Simulation summary

InGa4P2As3 in I-4m2, (100) surface, 6.0 Å film; GGA-PBEsol; CBM depth below vacuum: 4.90 eV
matlockite-type gadolinium oxychloride, (100)-oriented surface, 9.7-Å-thick slab; GGA-PBEsol; CBM depth below vacuum: 2.91 eV
GaAl3BAs5 in Imm2, (100) surface, 3.9 Å film; GGA-PBEsol; CBM depth below vacuum: 3.96 eV
ordered In0.5Al0.5Se in C2/c, (001)-oriented surface, 12.3-Å-thick slab; HSE06; CBM depth below vacuum: 3.68 eV
Hg5S2Te3 in I-4m2, (100) surface, 8.9 Å film; r²SCAN (remark: doubtful: the cells may differ in a second way, such as a distortion that only some of them made, so their differences needn't come from the stated change); CBM depth below vacuum: 4.56 eV
diindium pentatelluride(II) in C2/c, 2D form, layer count 3; rVV10; CBM depth below vacuum: 4.40 eV
TiGa2F8 in C2/m, (010)-oriented surface, 3.4-Å-thick slab; r²SCAN; CBM depth below vacuum: 5.46 eV
SrGaAlSe4 in P4/nbm, (100)-oriented surface, 3.8-Å-thick slab; HISS; CBM depth below vacuum: 2.95 eV
Ti2N2S in Cmc2_1, (010)-oriented surface, 8.9-Å-thick slab; optPBE-vdW; CBM depth below vacuum: 4.45 eV
CdAs2 (cadmium diarsenide) in P4_12_12, (001)-oriented surface, 15.4-Å-thick slab; r²SCAN; CBM depth below vacuum: 3.37 eV
K2Ti2O5 (potassium dititanate) in C2/m, (010)-oriented surface, 7.5-Å-thick slab; r²SCAN; CBM depth below vacuum: 1.70 eV
MgPb2S3 in Immm, (010)-oriented surface, 11.5-Å-thick slab; GGA-PBEsol; CBM depth below vacuum: 3.26 eV
Ca5ZnO6 in C2/m, (010) surface, 5.0 Å film; GGA-PBEsol; CBM depth below vacuum: 1.78 eV
Ba2NH (barium nitride hydride) in P-3m1, (11-20)-oriented surface, 7.7-Å-thick slab; GGA-PBEsol; CBM depth below vacuum: 1.05 eV
ScGaAl2O6 in P-3m1, (10-10) surface, 8.2 Å film; vdW-DF2; CBM depth below vacuum: 4.06 eV
SnHg3S4 in I-42m, (100)-oriented surface, 6.0-Å-thick slab; HSE06; CBM depth below vacuum: 3.80 eV